Simulation summary

- NaAlSi (space group P4/nmm), (100) surface, 6.2 Å film: PBEsol density of states N(E) averaged over approximately EF ± 0.2 eV 0.332 states/eV per atom
- Mg3Hf2TaN6(100) (space group C2/m), slab thickness = 19.9 Å: HSE06 density of states N(E) averaged over approximately EF ± 0.2 eV 0.129 states/eV per atom
- PtPd8Sn2, (001)-cut slab, slab thickness of about 12 Å, indexed in the ordered cell, Pd atoms nearest the surface replaced with Au: AM05 (remark: doubtful) density of states N(E) averaged over approximately EF ± 0.2 eV 0.571 states/eV per atom
- Ir (iridium) (space group P63/mmc): HSE06 density of states N(E) averaged over approximately EF ± 0.2 eV 0.771 states/eV per atom, average electron speed at the Fermi level 7.294 10⁵ m/s
- MgY4In3, (100) film, about 10 Å thick ({110} on the underlying cubic axes): r2SCAN density of states N(E) averaged over approximately EF ± 0.2 eV 0.735 states/eV per atom
- Ni2CuAl4(010) (space group Amm2), slab thickness = 5.5 Å: r2SCAN (remark: doubtful: the cells may differ in a second way, such as a distortion that only some of them made, so their differences needn't come from the stated change) density of states N(E) averaged over approximately EF ± 0.2 eV 0.418 states/eV per atom
- PdAl4Si (space group R-3m): r²SCAN-L density of states N(E) averaged over approximately EF ± 0.2 eV 0.313 states/eV per atom
- NbMo3S4Se4 (space group Cm), 2D slab, 1 layer thick: rVV10 density of states N(E) averaged over approximately EF ± 0.2 eV 0.364 states/eV per atom